At the DD-RSH-CAM level, Rh substituting for Mg (Rh_{Mg}) in ordered Mg0.25Zn0.75Se (space group P-43m) (alloy with an ordered atomic arrangement) shows an emission bandwidth at 300 K for hole capture by a center of charge -1 of 0.34 eV.
At the HSE06 level, Re on Sc's site in cubic Sc2O3 (space group Ia-3) (on the 8a site with 6 O neighbours at a mean 2.12 Å) shows a PL FWHM (300 K, electron capture, initial charge +2) of 0.71 eV.
According to DD-RSH-CAM, Se substituting for O (Se_{O}) in wurtzite BeO has a PL FWHM (300 K, electron capture, initial charge +1) of 0.92 eV.
According to HSE06, Ir substituting for Sn (Ir_{Sn}) in inverse spinel Zn2SnO4 (space group P4122) has a PL FWHM (300 K, electron capture, initial charge +1) of 0.57 eV.
According to HSE06, Ir substituting for Cd (Ir_{Cd}) in ordered Mg0.75Cd0.25Te (space group P-43m) (alloy with an ordered atomic arrangement) has an emission bandwidth at 300 K for hole capture by a center of charge -1 of 0.32 eV.
According to DD-RSH-CAM, Cu on Ge's site in zinc-blende GeSi (space group F-43m) (remark: a charge may not be stable; this method missed its lab check on levels) has a PL FWHM (300 K, electron capture, initial charge 0) of 0.24 eV.
According to HSE06, I substituting for P (I_{P}) in B3 AlP (remark: a charge may not be stable) has an emission bandwidth at 300 K for hole capture by a center of charge +1 of 0.32 eV.
At the HSE06 level, Rh substituting for Ge (Rh_{Ge}) in ordered GeSe0.25S0.75 (space group P-1) (ordered alloy, Wyckoff position 2i with 2 S and 1 Se neighbors at an average distance of 2.48 Å) (remark: a lower state may be missing) shows an emission bandwidth at 300 K for hole capture by a center of charge -1 of 0.35 eV.